According to r²SCAN-D4//ωB97X-D3(BJ), the gas-phase dissociation Ga(OMe)3 → Ga(OMe)2 + OCH3 (remark: not checked against measurements) has a bond dissociation energy at 0 K of 3.40 eV.
According to rev-vdW-DF2 on r²SCAN+rVV10 geometries, one CH4 molecule in bond-switching model of amorphous SiO2 at normal density (energetically preferred site in one glass model, centered 3.25 Å from the nearest atom of the unperturbed network, closest approach H–O at 2.41 Å) (remark: not checked against measurements; the glass is a bond-switching model) has a solution energy (from the free gas, negative if bound) of -0.26 eV.
According to r²SCAN+rVV10, a Si atom (in C2H7Si; bonded to H and 2 C, and to N of the surface) of reacted SiHMe3 (split into C2H7Si (on Al and N) and CH3 (on Al)) on clean AlN(10-10) surface (surface coverage 1.08 nm⁻²) (remark: other products may be lower) has a bond length Si-H of 1.58 Å, a bond length Si-C of 1.86 Å, a bond length Si-N (to the surface) of 1.74 Å and a height above the adsorbate-free surface's top heavy atom of 1.7 Å.
At the PBEsol + harmonic transition-state theory on rescaled r²SCAN geometries and vibrations level, H migration by the interstitial mechanism in TiSi2 (Fddd) (no tunneling, with a the shortest axis and c the longest, in the slowest direction, along [100]) (remark: not checked against measurements) shows a log10 of the diffusivity in m²/s (100 °C) of -12.8, a log10 of the diffusivity in m²/s (400 °C) of -10.0, a log10 of the diffusivity in m²/s (800 °C) of -8.7, an activation energy of diffusion (Arrhenius slope at 400 °C) of 0.47 eV and a log10 of the diffusion prefactor D0 in m²/s (400 °C) of -6.5.
According to collision-limit rate theory on CCSD(T)//ωB97X-D3(BJ), the metathesis reaction Ti(CH3)Cl3 + Al(CH3)3 → Ti(CH3)2Cl2 + Al(CH3)2Cl in the gas phase (remark: not checked against measurements; no saddle was found, and the real rate may be far lower; a second search found a slower path, over a saddle) has a log10 of an upper bound on the rate constant in cm³ molecule⁻¹ s⁻¹ (100 °C, high-pressure limit) of -9.7, a log10 of an upper bound on the rate constant in cm³ molecule⁻¹ s⁻¹ (200 °C, high-pressure limit) of -9.6, a log10 of an upper bound on the rate constant in cm³ molecule⁻¹ s⁻¹ (300 °C, high-pressure limit) of -9.5 and a log10 of an upper bound on the rate constant in cm³ molecule⁻¹ s⁻¹ (400 °C, high-pressure limit) of -9.5.
According to r²SCAN + Boltzmann transport with a constant mean free path, the K-Au-Sn compound KAu4Sn6 (Fddd) (r2SCAN-optimized geometry with lattice parameters a < b < c) (remark: not checked against measurements) has a transverse orbital magnetoresistance Δρ/ρ (averaged over three axes, with field times mean free path at 100 T nm) of 7.3 %, a transverse orbital magnetoresistance Δρ/ρ (averaged over three axes, with field times mean free path at 1000 T nm) of 130 %, a longitudinal orbital magnetoresistance Δρ/ρ (averaged over three axes, with field times mean free path at 100 T nm) of 3.9 % and a longitudinal orbital magnetoresistance Δρ/ρ (averaged over three axes, with field times mean free path at 1000 T nm) of 38 %.
At the r²SCAN-D4//ωB97X-D3(BJ) level, gaseous GeF4(OH2) (name: aquatetrafluorogermanium) (remark: not checked against measurements; DFT may falsely share the charge between the ion's pieces) shows an adiabatic ionization energy (the cation is in loosely held pieces) of 11.76 eV.
At the CCSD(T)//ωB97X-D3(BJ) level, the gas-phase dissociative ionization e⁻ + CF2BrCF2Br → CF2BrCFBr⁺ + F + 2 e⁻ (parent molecule: 1,2-dibromotetrafluoroethane) shows a thermochemical threshold energy at 0 K of 13.38 eV.
At the DFT (r2SCAN) level, polar orthorhombic (Pca21) ZrO2 with Pb on 3.12% of the cation sites and compensating vacancies on 1.56% of the O sites (fully relaxed, one Zr31PbO63 SQS, lowest unconstrained polarization switching pathway found for 32 f.u.) (remark: not checked against measurements) shows a switching barrier of 38.7 meV per formula unit.
According to RPBE on r²SCAN geometries, vacancy-mediated migration of manganese in Ni-Al compound NiAl (Pm-3m) (replacing nickel, with a nickel-site vacancy as its partner) (remark: the same calculation in r2SCAN missed its lab check; an upper bound) has an activation energy of diffusion at a fixed vacancy concentration of 2.39 eV.
At the ωB97M-V//ωB97X-D3(BJ) level, the gas-phase dissociation acnac → CH3NCCHC(O)CH3 + CH3 (parent molecule: the neutral radical of the 4-methylamino-3-penten-2-onato ligand) (remark: not checked against measurements) shows a bond dissociation energy at 0 K of 1.61 eV.
At the DFT (r2SCAN) level, an O atom (bonded to 4 Zn; 3.51 Å from the defect) at an O vacancy holding one H (charge +1; as H on metal; the missing O was bonded to 4 Zn; nearest metals Zn at 1.7 Å, Zn at 2.1 Å, Zn at 2.8 Å, Zn at 3.2 Å and Zn at 3.6 Å) in amorphous Ga-Zn oxide (Ga:Zn = 1:5) (remark: not checked against measurements; a learned potential made the glass; includes a lasting rearrangement of the glass; without the cell's charged background, about 0.2 eV higher per unit of positive charge; with the core hole its sign may differ) shows an initial-state O 1s binding-energy shift (relative to its element's mean in the defect-free film) of -0.16 eV and an initial-state O 1s binding-energy shift (relative to the same atom without the defect) of -0.17 eV.